Computed values

r2SCAN gives V on Nb's site in NbAl3 (space group I4/mmm) (remark: not checked against measurements) a solution energy (against bulk V and bulk Nb) of 0.71 eV. HSE06 on r2SCAN geometries gives an Mo atom inserted into amorphous Sc2O3 (charge +3, Fermi level at mid-gap, mean over cells' lowest sites) (remark: not checked against measurements; a learned potential made the glass) a solution energy (against a free Mo atom) of -6.13 eV. RPBE on r2SCAN geometries predicts that Fe on W's site in WN (space group Pm-3m) (rich limits set by the pure elements or spontaneous vacancies, ignoring other compounds) (remark: not checked against measurements) has a solution energy (W-rich, Fe from bulk Fe) of 1.62 eV and a solution energy (N-rich, Fe from bulk Fe) of 1.15 eV. r2SCAN+rVV10 on rescaled r2SCAN geometries predicts that a Cl interstitial in niobium mononitride (space group P-6m2, No. 187) (most stable site, Cl takes a site of N and pushes that atom out, Cl next to 6 Nb and 9 N, host N displaced off the lattice sites, Cl taken from HCl with release of H2) (remark: not checked against measurements; the small cell strains the interstitial, raising its energy) has a solution energy (without zero-point energy) of 8.93 eV and a solution energy (with zero-point energy from r2SCAN) of 8.96 eV. optB86b-vdW on r2SCAN geometries predicts that Bi replacing Si in nickel monosilicide (space group Pnma, No. 62) (rich limits set by the pure elements or spontaneous vacancies, ignoring other compounds) (remark: not checked against measurements) has a solution energy (Ni-rich, Bi from bulk Bi) of 1.74 eV and a solution energy (Si-rich, Bi from bulk Bi) of 2.72 eV. DD-PBE0 on r2SCAN geometries predicts that an Hf atom inserted into amorphous Si3N4 (charge +4, Fermi level at mid-gap, mean over cells' lowest sites) (remark: not checked against measurements; a learned potential made the glass; the guest binds to a flaw of the glass in some cells) has a solution energy (against a free Hf atom) of -4.35 eV. RPBE on rescaled r2SCAN geometries gives F bound to the V vacancy in vanadium monocarbide (space group Fm-3m, No. 225) (F next to 5 V and 10 C, host C displaced off the lattice sites, including the vacancy's formation, F taken from F2 gas, removed V referred to the pure element) (remark: not checked against measurements; run without spin, though r2SCAN would give the crystal moments) a solution energy (without zero-point energy) of 0.90 eV and a solution energy (with zero-point energy from r2SCAN) of 0.92 eV. r2SCAN predicts that Ag replacing Si in trinickel silicide (space group Pm-3m, No. 221) (remark: not checked against measurements) has a solution energy (against bulk Ag and bulk Si) of 3.42 eV. PBEsol on r2SCAN geometries gives an extra Ga atom in amorphous Y2O3 (charge +3, Fermi level at mid-gap, mean over cells' lowest sites) (remark: not checked against measurements; a learned potential made the glass) a solution energy (against bulk Ga) of -1.12 eV and a solution energy (against a free Ga atom) of -4.18 eV. r2SCAN gives a Sb interstitial in niobium disilicide (space group P6222, No. 180) (remark: not checked against measurements; it pushes an atom of Si off its site) a solution energy (against bulk Sb) of 4.49 eV. PBEsol on rescaled r2SCAN geometries gives B bound to the N vacancy in tantalum mononitride (space group P-62m, No. 189) (B next to 5 Ta, including the vacancy's formation, B taken from B2H6 with release of H2, removed N referred to the pure element) (remark: not checked against measurements) a solution energy (without zero-point energy) of 2.50 eV and a solution energy (with zero-point energy from r2SCAN) of 2.21 eV. RPBE on r2SCAN geometries gives Bi on N's site in Nb2N (space group P-31m) (the lowest of the inequivalent sites, rich limits set by the pure elements or spontaneous vacancies, ignoring other compounds) (remark: not checked against measurements) a solution energy (Nb-rich, Bi from bulk Bi) of 7.48 eV and a solution energy (N-rich, Bi from bulk Bi) of 9.91 eV.